First-principles data

| crystal | space group | case | theory | result |
|---|---|---|---|---|
| GeSiO4 | P21, monoclinic | (001)-oriented surface, 21.1-Å-thick slab | PBEsol | mean distance to the nearest neighbour 1.666 Å; distance between the film's outermost nuclei 20.64 Å; shortest distance between two atoms 1.630 Å |
| rhombohedral GeSe | R3m | sheet, 2 layers | rev-vdW-DF2 | mean distance to the nearest neighbour 2.565 Å; height between the outermost atoms 5.916 Å; mean spacing of the layers 4.475 Å |
| LiCu2F5 | Cmcm, orthorhombic | (001)-oriented surface, 9.7-Å-thick slab | PBEsol | mean distance to the nearest neighbour 1.880 Å; distance between the film's outermost nuclei 8.021 Å; shortest distance between two atoms 1.796 Å |
| B-phase VO2 | - | (100)-oriented surface, 17.2-Å-thick slab | PBE | mean distance to the nearest neighbour 1.806 Å; distance between the film's outermost nuclei 15.64 Å; shortest distance between two atoms 1.661 Å |
| Ba2AlSb | - | (010) film, about 10 Å thick (on the ordered crystal's own axes), with P for the outermost Sb | PBE | mean distance to the nearest neighbour 3.039 Å; height between the outermost atoms 8.088 Å; distance from a replaced site to the nearest atom of the rest of the film 2.627 Å |
| Bi3SbTe6 | Pm, monoclinic | ultrathin sheet, 1 layer thick | r2SCAN+D3(BJ) | mean distance to the nearest neighbour 3.054 Å; height between the outermost atoms 7.529 Å; lattice constant a 4.343 Å; lattice constant b 7.537 Å |
| Fe2Ni | P-3m1, trigonal | (0001)-oriented surface, 9.8-Å-thick slab | PBE | mean distance to the nearest neighbour 2.392 Å; distance between the film's outermost nuclei 8.787 Å; shortest distance between two atoms 2.319 Å |
| HfZrNbN3 | P3m1, trigonal | (11-20)-oriented surface, 8.0-Å-thick slab | PBE | mean distance to the nearest neighbour 2.131 Å; distance between the film's outermost nuclei 6.548 Å; shortest distance between two atoms 2.023 Å |
| RuNi2Si6 | Immm, orthorhombic | (001)-oriented surface, 17.4-Å-thick slab | PBEsol | mean distance to the nearest neighbour 2.341 Å; distance between the film's outermost nuclei 15.60 Å; shortest distance between two atoms 2.306 Å |
| PtAuSn8 | C222, orthorhombic | (010)-oriented surface, 5.9-Å-thick slab | PBE | mean distance to the nearest neighbour 2.806 Å; distance between the film's outermost nuclei 2.786 Å; shortest distance between two atoms 2.795 Å |
| NiCu | Pm-3m, cubic | (110)-oriented surface, 4.0-Å-thick slab | PBE | mean distance to the nearest neighbour 2.449 Å; distance between the film's outermost nuclei 2.465 Å; shortest distance between two atoms 2.449 Å |
| ZnSnN2 | R3m, rhombohedral | (11-20)-oriented surface, 3.4-Å-thick slab | PBE | mean distance to the nearest neighbour 1.943 Å; distance between the film's outermost nuclei 1.878 Å; shortest distance between two atoms 1.920 Å |
| PtSb2 | P-3m1 | (11-20) surface, 5.9 Å film | PBEsol | mean distance to the nearest neighbour 2.636 Å; distance between the film's outermost nuclei 4.421 Å; shortest distance between two atoms 2.610 Å |
| GaAlP2 | P3m1, trigonal | (11-20)-oriented surface, 5.8-Å-thick slab | PBE | mean distance to the nearest neighbour 2.347 Å; distance between the film's outermost nuclei 4.254 Å; shortest distance between two atoms 2.318 Å |
| PtTe | R-3m | (11-20) surface, 4.0 Å film | PBE | mean distance to the nearest neighbour 2.495 Å; distance between the film's outermost nuclei 2.057 Å; shortest distance between two atoms 2.495 Å |
| InBAlAs3 | Imm2 | (100) surface, 7.6 Å film | PBEsol | mean distance to the nearest neighbour 2.304 Å; distance between the film's outermost nuclei 6.387 Å; shortest distance between two atoms 2.038 Å |
| C54 TiSi2 | - | (001)-oriented surface, 4.3-Å-thick slab | PBE | mean distance to the nearest neighbour 2.478 Å; distance between the film's outermost nuclei 2.222 Å; shortest distance between two atoms 2.445 Å |
| wurtzite AlSb | P63mc | (10-10) surface, 7.5 Å film | PBEsol | mean distance to the nearest neighbour 2.632 Å; distance between the film's outermost nuclei 5.616 Å; shortest distance between two atoms 2.593 Å |
| CoCu | C2/m, monoclinic | (100)-oriented surface, 12.3-Å-thick slab | PBE | mean distance to the nearest neighbour 2.442 Å; distance between the film's outermost nuclei 10.46 Å; shortest distance between two atoms 2.371 Å |
| Fe2Co3 | I4/mmm, tetragonal | (001)-oriented surface, 21.2-Å-thick slab | PBE | mean distance to the nearest neighbour 2.420 Å; distance between the film's outermost nuclei 19.65 Å; shortest distance between two atoms 2.370 Å |
| B1 ScN | - | (001)-oriented surface, 20.1-Å-thick slab | PBEsol | mean distance to the nearest neighbour 2.205 Å; distance between the film's outermost nuclei 17.77 Å; shortest distance between two atoms 2.162 Å |
| PdAuCuSn2 | P3m1, trigonal | (11-20)-oriented surface, 8.9-Å-thick slab | r2SCAN | mean distance to the nearest neighbour 2.647 Å; distance between the film's outermost nuclei 7.270 Å; shortest distance between two atoms 2.578 Å |
| TiNiSi2 | Pmn21 | (100) surface, 7.6 Å film | PBEsol | mean distance to the nearest neighbour 2.379 Å; distance between the film's outermost nuclei 5.944 Å; shortest distance between two atoms 2.291 Å |
| Ti2Si3Ge | C2, monoclinic | (100)-oriented surface, 6.4-Å-thick slab | PBE | mean distance to the nearest neighbour 2.556 Å; distance between the film's outermost nuclei 4.525 Å; shortest distance between two atoms 2.520 Å |